compound & symmetry & system & functional & remark & effective mass of electrons [m_e] \\
\hline
scandium oxide (Sc$_2$O$_3$) & Pbca & - & DFT (PBEsol) & - & 2.44 \\
TlC$_4$O$_2$F$_2$ & P-1 & -0.75% uniaxial strain along [010] & r2SCAN meta-GGA & - & 1.07 \\
GdCdAsO & P4/nmm & - & v2-sregTM & doubtful & 0.18 \\
TaLiTe$_2$ & P6$_3$/mmc & - & optB88-vdW & doubtful & 0.47 \\
C$_4$Se$_6$ & P2$_1$/c & - & LMBJ & doubtful & 1.80 \\
SnBr$_2$I$_2$ & C2/c & at 2 GPa & rev-vdW-DF2 & doubtful & 1.18 \\
C$_4$MnNS$_5$ & C2/c & - & HSE06+D3(BJ) & - & 2.00 \\
tin disulfide (SnS$_2$) & Fd-3m & - & HSE06 hybrid DFT & - & 0.42 \\
AsNS2Cl6 & Immm & - & HSE06+D3 & - & 0.75 \\
HfGeSeTe$_3$ & Cmc2$_1$ & - & r2SCAN+D3(BJ) & - & 0.43 \\
Mo$_2$InCsO$_8$ & P-3m1 & +2.4% uniaxial strain along [11-20] & DFT (PBEsol) & doubtful & 2.54 \\
CdMgLi$_2$Sb$_2$ & P-4m2 & - & PBEsol+D3(BJ) & - & 0.29 \\
SnInO$_3$ & P-31m & - & DFT (PBEsol) & - & 0.20 \\
H$_4$SnNBr$_3$ & R3 & - & PBEsol+D3(BJ) & doubtful: it relaxed to a cell whose proportions differ from the given one's by over 8% & 0.32 \\
CH$_6$BF$_4$N$_3$ & R3m & at 6 GPa & PBEsol+D3(BJ) & - & 1.94 \\
C13H10N4O5 & C2 & - & HSE06+D3(BJ) & doubtful & 3.26 \\